First-principles data

Q: What does PET-OMat-S (machine-learned potential) give for the (110) surface of tetragonal NiPt3Fe4 in P4/mmm, tetragonal (t_film = 7.5 Å)?
A: The E_surf is 2.19 J/m2.

Q: What does DFT-PBEsol give for Hg-site Sb (SbHg) (site 2 of 2) in orthorhombic ordered Cd0.25Hg0.75Te in Pmn21, orthorhombic (1 in every 12 substituted)?
A: The computed occupied-unoccupied gap is 0.000 eV.

Task: estimate the HISS result for the (110) surface of cubic SnFeMn2 in F-43m, cubic (t_film = 4.2 Å).
Answer: total magnetic moment per atom 2.93 μB/atom

Task: estimate the HSE03 result for the (100) surface of Ag4Al3 in Immm (6.1 Å film) (remark: doubtful).
Answer: DOS within ~0.2 eV of E_F 0.352 states/eV per atom

Task: estimate the DFT (r2SCAN) result for the (010) surface of Fe2Nb2O7 in C2/m (4.0 Å film).
Answer: IP 5.07 eV

Task: estimate the DFT-PBEsol result for a sheet of Ga2SeS.
Answer: computed band gap 2.28 eV

Q: What does DFT-PBEsol give for Sr-site Ba (BaSr) (next to 6 P and 8 Pd) in orthorhombic Pd3Sr2P3 in Immm, orthorhombic (1 in every 8 substituted)?
A: The DOS within ~0.4 eV of E_F is 0.384 states/eV per atom.

Q: What does DFT (r2SCAN) give for a neutral vacant As site (VAs) (next to 3 Ga and 1 In) in monoclinic Ga3In3As2Sb4 in Cm, monoclinic (supercell of 36 atoms)?
A: The computed occupied-unoccupied gap is 0.000 eV.